Simulation summary

Sn₃S₂Br₂ (C2/m) was studied in r²SCAN, of the electrons alone, at long wavelengths, where its optical birefringence equals 0.242 and its refractive index equals 2.931. Within r²SCAN, of the electrons alone, at long wavelengths, PdPtP₄ (P2₁/c) is found to have an optical birefringence of 0.035 and a refractive index of 4.663. Sc(SCN)S (P2₁/m) was studied in r²SCAN, of the electrons alone, at long wavelengths, where its optical birefringence equals 0.487 and its refractive index equals 2.175. RbTaOCl₄ (C2) was studied in r²SCAN, of the electrons alone, at long wavelengths, where its optical birefringence equals 0.058 and its refractive index equals 1.836. Measurements on NaCl (Fm-3m) find a refractive index of 1.544 (halite, cubic, at 589 nm). rock-salt NaCl (Fm-3m) was studied in r²SCAN, of the electrons alone, at long wavelengths, where its optical birefringence equals 0.000 and its refractive index equals 1.559. Within HSE06, of the electrons alone, at long wavelengths, KCl₂F (R3m) is found to have an optical birefringence of 0.357 and a refractive index of 1.472. Ba₃CaLa₈Se₁₆ (P4̄) was studied in r²SCAN, of the electrons alone, at long wavelengths, where its optical birefringence equals 0.025 and its refractive index equals 2.740. zircon-type ScPO4 (I41/amd) was studied in r²SCAN, of the electrons alone, at long wavelengths, where its optical birefringence equals 0.123 and its refractive index equals 1.885. Within r²SCAN, of the electrons alone, at long wavelengths, PdSiS (Pca2₁) is found to have an optical birefringence of 0.183 and a refractive index of 4.147. Ba₂ReO₅(CN) (Pm) was studied in r²SCAN, of the electrons alone, at long wavelengths, where its optical birefringence equals 0.120 and its refractive index equals 1.836. Within r²SCAN, of the electrons alone, at long wavelengths, Tl₂CdSnSe₄ (I4̄2m) is found to have an optical birefringence of 0.121 and a refractive index of 2.913. Within HSE06, of the electrons alone, at long wavelengths, NaBi(CO3)2 (Pmc21) is found to have an optical birefringence of 0.175 and a refractive index of 1.791. When PbF2 (Fm-3m) is measured, the refractive index is 1.818 (cubic, single crystal, at 400 nm). Within r²SCAN, of the electrons alone, at long wavelengths, PbF2 (Fm-3m) is found to have an optical birefringence of 0.000 and a refractive index of 1.787. RbNa₂Au₃P₂ (R3̄m) was studied in r²SCAN, of the electrons alone, at long wavelengths, where its optical birefringence equals 1.350 and its refractive index equals 3.487. K₄HgAs₂ (R3̄m) was studied in r²SCAN, of the electrons alone, at long wavelengths, where its optical birefringence equals 0.504 and its refractive index equals 2.176. When ZnCl2 (phase not stated) is measured, the refractive index is 1.68. Within r²SCAN, of the electrons alone, at long wavelengths, HgI2-type ZnCl₂ is found to have an optical birefringence of 0.072 and a refractive index of 1.729.